{"compound": "Al1 Te2 Tl1", "space_group": "C2/m", "method": "r2SCAN+rVV10", "ΔE_f [eV atom⁻¹]": -0.5}
{"compound": "Ag1 Rh2 Y4", "space_group": "R-3m", "method": "r2SCAN", "ΔE_f [eV atom⁻¹]": -0.6}
{"compound": "F6 Pb1 Tl1 Y1", "space_group": "P42nm", "method": "r2SCAN", "ΔE_f [eV atom⁻¹]": -3.2}
{"compound": "C5H6Br2S5", "space_group": "P-1", "method": "r2SCAN+rVV10", "ΔE_f [eV atom⁻¹]": 0.0}
{"compound": "La1 Rb1 Se4 Si1", "space_group": "P21/m", "method": "r2SCAN+rVV10", "ΔE_f [eV atom⁻¹]": -1.5}
{"compound": "Ce4 N5 Na1", "space_group": "C2/m", "method": "r2SCAN", "ΔE_f [eV atom⁻¹]": -1.5}
{"compound": "C11H6Cl2FN", "space_group": "P-1", "method": "r2SCAN+rVV10", "ΔE_f [eV atom⁻¹]": -0.1}
{"compound": "Ge3 Mo1 V12", "space_group": "Pmmm", "method": "r2SCAN", "ΔE_f [eV atom⁻¹]": -0.3}